First-principles data

compound; space group; theory; result
Na2NiCl5; P21/m; r2SCAN+U+rVV10 shifted to the HSE06 gap; "n (E ∥ b, λ = 589 nm) 1.82; refractive index nearly perpendicular to (100) at a wavelength of 589 nm 1.78; principal refractive index at 589 nm (axis inclined 6° to c) 1.98"
K2SnCl4F2; C2/m; r2SCAN+rVV10 shifted to the HSE06 gap; "refractive index at 589 nm in a direction 10° from the a axis 1.60; n (E ∥ b, λ = 589 nm) 1.69; principal refractive index at 589 nm (axis inclined 52° to c) 1.69"
Li(NH3)2NH2; C2221; r2SCAN+rVV10 shifted to the HSE06 gap; "n_a(589 nm) 1.58; n (E ∥ b, λ = 589 nm) 1.62; refractive index n in the crystallographic c direction at λ = 589 nm 1.56"
Bi4V2O11; Cm; r2SCAN shifted to the HSE06 gap; "refractive index at 589 nm in a direction 16° from the a axis 2.40; principal refractive index at 589 nm (axis inclined 15° to c) 2.43; index of refraction at 589 nm along a principal axis tilted 3° from b 2.43"
PuIClF; R3m; r2SCAN+rVV10 shifted to the HSE06 gap; "ordinary refractive index at 589 nm 2.02; refractive index n in the crystallographic c direction at λ = 589 nm 2.01"
Cs2NaZrI6; C2/m; r2SCAN+rVV10 shifted to the HSE06 gap; "refractive index at 589 nm in a direction 22° from the a axis 1.88; principal refractive index at 589 nm (axis inclined 14° to c) 1.96; n (E ∥ b, λ = 589 nm) 1.99"
tetragonal thallium monosulfide; I4/mcm; r2SCAN+rVV10 shifted to the HSE06 gap; "ordinary refractive index at 589 nm 3.64; refractive index n in the crystallographic c direction at λ = 589 nm 3.60"
Mn6O7F5; C2; r2SCAN+U shifted to the HSE06 gap; "principal refractive index at 589 nm (axis inclined 24° to c) 2.14; n (E ∥ b, λ = 589 nm) 2.42; refractive index at 589 nm in a direction 50° from the a axis 2.50"
Sr4Fe4O11; Pnnm; r2SCAN+U shifted to the HSE06 gap; "n_a(589 nm) 1.74; n (E ∥ b, λ = 589 nm) 2.63; refractive index n in the crystallographic c direction at λ = 589 nm 1.52"
RbPbScBr6; P-31c; r2SCAN shifted to the HSE06 gap + SOC; "ordinary refractive index at 589 nm 2.00; refractive index n in the crystallographic c direction at λ = 589 nm 1.90"
ScInCl6; C2; r2SCAN+rVV10 shifted to the HSE06 gap; "refractive index at 589 nm normal to the ab plane 1.85; n_a(589 nm) 1.89; n (E ∥ b, λ = 589 nm) 1.89"
CsK2HgCl5; Immm; r2SCAN+rVV10 shifted to the HSE06 gap; "n_a(589 nm) 1.79; n (E ∥ b, λ = 589 nm) 1.72; refractive index n in the crystallographic c direction at λ = 589 nm 1.74"
CuCd2Cl6; C2/m; r2SCAN+rVV10 shifted to the HSE06 gap; "principal refractive index at 589 nm (axis inclined 15° to c) 1.92; refractive index at 589 nm in a direction 29° from the a axis 1.99; n (E ∥ b, λ = 589 nm) 2.00"
C22H30N4O2; P-1; r2SCAN+rVV10 shifted to the HSE06 gap; "principal refractive index at 589 nm (axis inclined 38° to c) 1.57; refractive index at 589 nm in a direction 3° from the a axis 1.82; index of refraction at 589 nm along a principal axis tilted 25° from b 3.54"
LiPtCl4; C2/c; r2SCAN+rVV10 shifted to the HSE06 gap; "refractive index at 589 nm in a direction 23° from the a axis 2.25; principal refractive index at 589 nm (axis inclined 19° to c) 2.27; n (E ∥ b, λ = 589 nm) 4.79"
NaUO2F2; P21/c; r2SCAN+U shifted to the HSE06 gap; "refractive index nearly perpendicular to (100) at a wavelength of 589 nm 1.74; n (E ∥ b, λ = 589 nm) 1.79; principal refractive index at 589 nm (axis inclined 4° to c) 1.89"
Rb3SmY2Se6; C2/m; r2SCAN+rVV10 shifted to the HSE06 gap; "refractive index at 589 nm normal to the ab plane 2.30; n (E ∥ b, λ = 589 nm) 2.44; n_a(589 nm) 2.44"
Na3Cr3SnS8; R-3m; r2SCAN shifted to the HSE06 gap; "ordinary refractive index at 589 nm 3.10; refractive index n in the crystallographic c direction at λ = 589 nm 2.56"
Cs2K3NpO6; C2/m; r2SCAN shifted to the HSE06 gap; "principal refractive index at 589 nm (axis inclined 25° to c) 1.83; refractive index at 589 nm in a direction 48° from the a axis 1.84; n (E ∥ b, λ = 589 nm) 1.84"
LiTiO2; Fddd; r2SCAN+U shifted to the HSE06 gap; "n_a(589 nm) 2.53; n (E ∥ b, λ = 589 nm) 2.64; refractive index n in the crystallographic c direction at λ = 589 nm 2.32"
La2CuScS5; Pnma; r2SCAN shifted to the HSE06 gap; "n_a(589 nm) 2.96; n (E ∥ b, λ = 589 nm) 3.01; refractive index n in the crystallographic c direction at λ = 589 nm 2.96"
Cr2XeF10; P-1; r2SCAN+U+rVV10 shifted to the HSE06 gap; "principal refractive index at 589 nm (axis inclined 35° to c) 1.64; refractive index at 589 nm in a direction 37° from the a axis 1.69; index of refraction at 589 nm along a principal axis tilted 9° from b 1.84"
Y2MnCrO6; P21/c; r2SCAN+U shifted to the HSE06 gap; "refractive index nearly perpendicular to (100) at a wavelength of 589 nm 2.19; n (E ∥ b, λ = 589 nm) 2.24; principal refractive index at 589 nm (axis inclined 4° to c) 2.26"
Tl2ErYSe4; P2/m; r2SCAN+rVV10 shifted to the HSE06 gap; "n (E ∥ b, λ = 589 nm) 2.91; n_a(589 nm) 2.91; refractive index at 589 nm normal to the ab plane 3.05"
CsK3Mg2Sn2; Pm; r2SCAN shifted to the HSE06 gap; "refractive index at 589 nm in a direction 35° from the a axis 2.55; principal refractive index at 589 nm (axis inclined 49° to c) 4.14; n (E ∥ b, λ = 589 nm) 3.85"
CuAlTeSe; I212121; r2SCAN shifted to the HSE06 gap; "n_a(589 nm) 2.96; n (E ∥ b, λ = 589 nm) 2.96; refractive index n in the crystallographic c direction at λ = 589 nm 2.99"
Ba2Bi2Si4O13; C2/c; r2SCAN shifted to the HSE06 gap; "refractive index nearly perpendicular to (100) at a wavelength of 589 nm 1.86; principal refractive index at 589 nm (axis inclined 4° to c) 1.89; n (E ∥ b, λ = 589 nm) 1.89"
KSrMnBr5; C2/c; r2SCAN+U+rVV10 shifted to the HSE06 gap; "n(589 nm) for E ⊥ bc 1.71; n (E ∥ b, λ = 589 nm) 1.73; refractive index n in the crystallographic c direction at λ = 589 nm 1.73"
Cs3WH8; I-42m; r2SCAN shifted to the HSE06 gap; "ordinary refractive index at 589 nm 1.87; refractive index n in the crystallographic c direction at λ = 589 nm 1.85"
C10H13CuN3O6; P-1; r2SCAN+rVV10 shifted to the HSE06 gap; "index of refraction at 589 nm along a principal axis tilted 14° from b 1.52; refractive index at 589 nm in a direction 34° from the a axis 1.78; principal refractive index at 589 nm (axis inclined 29° to c) 1.98"
BiSiTe3; P-31m; r2SCAN+rVV10 shifted to the HSE06 gap; "ordinary refractive index at 589 nm 5.59; refractive index n in the crystallographic c direction at λ = 589 nm 4.64"
Cs3Ca2At2Cl5; I4/mmm; r2SCAN shifted to the HSE06 gap + SOC; "ordinary refractive index at 589 nm 1.82; refractive index n in the crystallographic c direction at λ = 589 nm 1.86"